Compound & Case & Functional & Remark & Result \\
\hline
gas-phase reaction Sn(hfac)2 + H2O → Sn(OH)(hfac) + Hhfac & hfac: hexafluoroacetylacetonato & PBE0-D3(BJ) & not checked against measurements & molar enthalpy of reaction, Δ_rH_m, at 298 K 55.1 kJ mol⁻¹; reaction entropy ΔS_r (298 K, 1 bar) 53 J/(mol K) \\
low-density amorphous InGaZnO4 (4.75 g/cm³) & O atom (bonded to 2 In and 1 Ga; 2.85 Å from the defect) at an O vacancy (charge +2; the missing O was bonded to 1 In and 2 Ga; nearest metals In at 2.0 Å, Ga at 2.7 Å, Ga at 3.0 Å, Ga at 3.2 Å and Ga at 3.7 Å) & HSE06 on r2SCAN geometries & such values missed their lab check; a learned potential made the glass; includes a lasting rearrangement of the glass & ¹⁷O NMR quadrupolar coupling parameter C_Q 6.61 MHz \\